Simulation summary

bare InP(110), reaction In(CH3)3(g) → In(CH3)2* + CH3* (dissociative adsorption; In(CH3)2 goes to the P atom and CH3 to the In atom) at two bonded surface atoms (bare In and bare P), 1.47 nm² supercell
functional: HSE06-D3(BJ)//r2SCAN+rVV10
remark: its k-points omit Γ, so the gap may be too wide; other bonds change too
calculated gap of the thin slab with its surface states (at the transition state): 2.46 eV

H-terminated Si(110) (one H per surface Si atom), etch step (*Si)(*SiH)2SiI + HI(g) → (*SiH)2SiI2 + *SiH (HI breaking the Si-Si back bond), 1.25 nm² surface cell
functional: HSE06-D3(BJ)//r2SCAN+rVV10
remark: its k-points omit Γ, so the gap may be too wide
calculated gap of the thin slab with its surface states (before the step): 2.50 eV
highest occupied level of the slab (before the step, relative to vacuum): -5.71 eV
lowest unoccupied level of the slab (before the step, relative to vacuum): -3.20 eV
calculated gap of the thin slab with its surface states (at the transition state): 1.40 eV
calculated gap of the thin slab with its surface states (with the products adsorbed): 2.52 eV

(101)-oriented alpha-cristobalite SiO2 with a silanol number of 4.9 OH/nm2 (all single silanols), reaction O-Si(NCO)3* + NH3 → O-Si(NCO)2(NH2)* + HNCO (co-reactant's ligand exchange; following O-H* + Si(NCO)4 → O-Si(NCO)3* + HNCO; the grafted Si is bonded to one O of the surface), 1.63 nm² supercell
functional: HSE06-D3(BJ)//r2SCAN+rVV10
remark: other bonds change too; the reference surface relaxed to a lower form
calculated gap of the thin slab with its surface states (after the step, with any gaseous product gone): 6.98 eV
highest occupied level of the slab (after the step, with any gaseous product gone, relative to vacuum): -8.05 eV
lowest unoccupied level of the slab (after the step, with any gaseous product gone, relative to vacuum): -1.07 eV

(2×1)-reconstructed Ge(100) surface with each dimer atom capped by a single H, etch step (*Ge)2(*GeH)Ge• + CF4(g) → (*Ge)2(*GeH)GeF + CF3(g) (the dangling bond taking F from CF4), 1.28 nm² surface cell
functional: r2SCAN+rVV10
remark: its k-points omit Γ, so the gap may be too wide
calculated gap of the thin slab with its surface states (before the step): 0.75 eV
calculated gap of the thin slab with its surface states (at the transition state): 0.78 eV
calculated gap of the thin slab with its surface states (after the step, with any gaseous product gone): 1.39 eV